Within PBE, a neutral Zn vacancy (next to 4 S) in trigonal Mg3 S5 Se1 Zn3 (P3m1, trigonal) (36-atom supercell) (remark: doubtful: the moment doesn't fit the electron count, so bands are partly filled on this k-mesh) is found to have a calculated max. energy gap near E$_F$ of 1.751 eV and a calculated energy separation between the highest filled and lowest empty states of 0.000 eV.

A slab cut parallel to the (100) plane of ordered RuGe$_{0.5}$Si$_{0.5}$ (approximately 10 Å thick, with Sn on the outermost Ge sites) was studied in r2SCAN, where its electronic DOS in a window of about ±0.2 eV centered on the Fermi energy equals 0.696 states/eV per atom.

In the lab, GeO2 (P42/mnm) shows a band gap of 4.6 eV (rutile). Within HSE06@PBE, tetragonal germanium dioxide is found to have a calculated VBM–CBM gap of 3.6 eV.

Within PBE, the (010) surface of monoclinic ordered Al$_{0.75}$In$_{0.25}$P$_{0.5}$Sb$_{0.5}$ (Cm, monoclinic) (d$_{slab}$ = 6.3 Å) is found to have an E$_{vac}$ − E$_{CBM}$ of 4.8 eV.

Within PBE, orthorhombic Ge4 La1 Sc3 Si4 (C222, orthorhombic) is found to have a mean Sc–neighbor distance (12 nearest neighbors) of 3.098 Å.

Within r2SCAN, the (110) surface of gamma''-iron mononitride (d$_{slab}$ = 4.4 Å) (remark: doubtful) is found to have a γ$_{surf}$ of 1.9 J m⁻².

Within PBEsol, Fe2Co2PtNi (Amm2) is found to have a net magnetic moment μ of 1.6 μ_B/atom.

Within MACE-MPA-0 (machine-learned potential), the (110) surface of monoclinic C5 W6 (C2/m, monoclinic) (d$_{slab}$ = 13.1 Å) is found to have a γ$_{surf}$ of 2.5 J m⁻².

trigonal Fe1 H8 Mg2 Sr1 (P$\bar{3}$m1, trigonal) was studied in HSE06, where its calculated VBM–CBM gap equals 3.8 eV.

Within PBEsol, Al3As2P (I-4m2) is found to have a directional harmonic mean hole mass ⟨1/m$_h$*⟩⁻¹ of 0.283 m₀ and a maximum phonon frequency at Γ (simulation cell) of 423.4 cm⁻¹.

A (100) film of MgZnF4 (about 13 Å thick ({110} on the underlying tetragonal axes), with H for the outermost F) was studied in PBE, where its calculated direct band gap equals 3.430 eV.

Within PBE, the (010) surface of orthorhombic Ba3 P4 (Fdd2, orthorhombic) (d$_{slab}$ = 4.6 Å) is found to have an E$_{vac}$ − E$_{CBM}$ of 1.8 eV.

Within PBE, a substitutional vanadium impurity at the W site in hexagonal ordered W$_{0.5}$Mo$_{0.5}$B$_2$ (P$\bar{6}$m2, hexagonal) (16.7% V substitution) is found to have an electronic DOS in a window of about ±0.4 eV centered on the Fermi energy of 0.288 states/eV per atom.

Within PBEsol, the (001) surface of orthorhombic Pt1 Sc2 (Pnma, orthorhombic) (d$_{slab}$ = 12.4 Å) is found to have a work function φ of 2.5 eV.

In the lab, undoped Zn2SiO4 (willemite, R-3) shows a band gap of 5.4 eV. Sn substituting for Si in Zn2SiO4 (I-42d) (1 in 4) was studied in HSE06@PBE, where its calculated max. energy gap near E$_F$ equals 3.973 eV and its calculated energy separation between the highest filled and lowest empty states equals 3.973 eV.

Experiment gives ZnS (F-43m) a band gap of 3.6 eV (β, 0 K). Within rSCAN, zinc-blende ZnS (F$\bar{4}$3m, cubic) is found to have a calculated VBM–CBM gap of 2.7 eV.